DFT-PBEsol predicts that a neutral O vacancy (site 2 of 2) in Sc3AlO6 in R3 (40-atom cell) has an average outward movement of the atoms coordinating the defect site of 0.018 Å and a max. displacement of host atoms of 0.042 Å.
DFT-PBE gives Vac(Al)⁰ (site 2 of 3) in ordered Ga0.5Al1.5O3 in R3 (40-atom cell) an average outward movement of the atoms coordinating the defect site of 0.166 Å and a max. displacement of host atoms of 0.198 Å.
DFT-PBEsol gives Va(Ni)⁰ in V2CoNiSi2 in R3m (24-atom cell) an average outward movement of the atoms coordinating the defect site of -0.144 Å and a max. displacement of host atoms of 0.309 Å.
DFT (r2SCAN) gives a neutral P vacancy in LiNiP2O7 in C2 (33-atom cell) an average outward movement of the atoms coordinating the defect site of -0.145 Å and a max. displacement of host atoms of 1.227 Å.
DFT-PBEsol predicts that a neutral Nb vacancy in sulvanite Cu3NbS4 in P-43m (32-atom cell) has an average outward movement of the atoms coordinating the defect site of -0.143 Å and a max. displacement of host atoms of 0.156 Å.
DFT-PBEsol predicts that Hf(Mo)⁰ in HfMoN2 in P-6m2 (36-atom cell) has an average outward movement of the atoms coordinating the defect site of 0.041 Å and a max. displacement of host atoms of 0.042 Å.
DFT-PBE gives Vac(Fe)⁰ in Fe2Ni3 in R-3m (35-atom cell) an average outward movement of the atoms coordinating the defect site of -0.033 Å and a max. displacement of host atoms of 0.047 Å.
DFT (r2SCAN) predicts that Sn(Se)⁰ in Sn2GeSeTe2 in P3m1 (24-atom cell) has an average outward movement of the atoms coordinating the defect site of -0.034 Å and a max. displacement of host atoms of 0.130 Å.
DFT-PBEsol gives Sc(Y)⁰ in Sc2YN3 in P-3m1 (24-atom cell) an average outward movement of the atoms coordinating the defect site of -0.058 Å and a max. displacement of host atoms of 0.058 Å.
DFT-PBEsol gives Vac(W)⁰ (6-fold site) in CuGaW2O8 in P2 (24-atom cell) an average outward movement of the atoms coordinating the defect site of 0.205 Å and a max. displacement of host atoms of 0.361 Å.
DFT-PBE gives Vac(Ni)⁰ in Ni2Si in Fm-3m (24-atom cell) an average outward movement of the atoms coordinating the defect site of -0.080 Å and a max. displacement of host atoms of 0.080 Å.
DFT (LDA) gives Va(Si)⁰ (next to 5 Si, 2 Ti and 3 V) in TiVSi4 in P2/c (24-atom cell) an average outward movement of the atoms coordinating the defect site of -0.058 Å and a max. displacement of host atoms of 0.240 Å.
DFT-PBE predicts that Vac(N)⁰ in Na5C3N6 in Im-3m (28-atom cell) has an average outward movement of the atoms coordinating the defect site of -0.263 Å and a max. displacement of host atoms of 0.320 Å.
DFT-PBEsol gives P(Sb)⁰ in ordered InP0.5Sb0.5 in P3m1 (36-atom cell) an average outward movement of the atoms coordinating the defect site of -0.196 Å and a max. displacement of host atoms of 0.205 Å.
DFT-PBE predicts that a neutral Mo-on-Sc antisite in ScTaMo4 in F-43m (24-atom cell) has an average outward movement of the atoms coordinating the defect site of -0.009 Å and a max. displacement of host atoms of 0.015 Å.
DFT-PBEsol predicts that Vac(Al)⁰ (site 6 of 8) in Ti3MoAl8 in Imm2 (24-atom cell) has an average outward movement of the atoms coordinating the defect site of -0.013 Å and a max. displacement of host atoms of 0.077 Å.
DFT-PBEsol predicts that Vac(Al)⁰ in RuCuAl4 in I422 (24-atom cell) has an average outward movement of the atoms coordinating the defect site of -0.024 Å and a max. displacement of host atoms of 0.196 Å.
DFT (r2SCAN) predicts that a neutral Sb vacancy (next to 3 Ga and 1 In) in InGaAlSb3 in P3m1 (24-atom cell) has an average outward movement of the atoms coordinating the defect site of -0.281 Å and a max. displacement of host atoms of 1.186 Å.
DFT (r2SCAN) predicts that In(Al)⁰ (site 2 of 2) in ordered In0.5Ga0.5AlO3 in R3 (40-atom cell) has an average outward movement of the atoms coordinating the defect site of 0.167 Å and a max. displacement of host atoms of 0.232 Å.
DFT-PBE predicts that a neutral Hg vacancy (2-fold site) in CdHgTe2 in P1 (24-atom cell) has an average outward movement of the atoms coordinating the defect site of 0.542 Å and a max. displacement of host atoms of 1.031 Å.
rev-vdW-DF2 predicts that Sb(Ge)⁰ in GeBiSbS4 in R3m (28-atom cell) has an average outward movement of the atoms coordinating the defect site of 0.032 Å and a max. displacement of host atoms of 0.080 Å.
DFT-PBEsol gives Vac(Mo)⁰ in WMo2C3 in P-6m2 (24-atom cell) an average outward movement of the atoms coordinating the defect site of 0.087 Å and a max. displacement of host atoms of 0.094 Å.
DFT (r2SCAN) gives a neutral N vacancy (site 3 of 6) in Ga2AlN3 in Cm (36-atom cell) an average outward movement of the atoms coordinating the defect site of -0.068 Å and a max. displacement of host atoms of 0.102 Å.
DFT (r2SCAN) gives Pt(Al)⁰ in D0c Pt3Al (32-atom cell) an average outward movement of the atoms coordinating the defect site of 0.029 Å and a max. displacement of host atoms of 0.192 Å.
DFT-PBE predicts that Vac(O)⁰ (next to 3 Nb) in B-Nb2O5 (28-atom cell) has an average outward movement of the atoms coordinating the defect site of 0.047 Å and a max. displacement of host atoms of 0.211 Å.
PBE+D3(BJ) gives a neutral Se vacancy (next to 3 Sb) in BiSbSe3 in R3m (35-atom cell) an average outward movement of the atoms coordinating the defect site of -0.111 Å and a max. displacement of host atoms of 0.122 Å.
DFT-PBEsol gives Vac(C)⁰ in α-CTa2 (27-atom cell) an average outward movement of the atoms coordinating the defect site of 0.034 Å and a max. displacement of host atoms of 0.036 Å.
DFT-PBEsol predicts that Vac(F)⁰ (site 1 of 3) in Mg3FeF8 in Cmmm (24-atom cell) has an average outward movement of the atoms coordinating the defect site of -0.032 Å and a max. displacement of host atoms of 0.190 Å.
DFT-PBEsol gives In(Sb)⁰ (next to 1 Al and 3 In) in InAl2Sb3 in P3m1 (24-atom cell) an average outward movement of the atoms coordinating the defect site of -0.011 Å and a max. displacement of host atoms of 0.165 Å.
DFT (LDA) predicts that Vac(Sb)⁰ in LiZnSb in Cmc21 (24-atom cell) has an average outward movement of the atoms coordinating the defect site of -0.149 Å and a max. displacement of host atoms of 0.530 Å.
DFT-PBE gives Vac(N)⁰ in alpha-LiSiNO (32-atom cell) an average outward movement of the atoms coordinating the defect site of -0.089 Å and a max. displacement of host atoms of 0.391 Å.
DFT-PBE predicts that Vac(Fe)⁰ in marcasite FeS2 in Pnnm (24-atom cell) has an average outward movement of the atoms coordinating the defect site of 0.057 Å and a max. displacement of host atoms of 0.086 Å.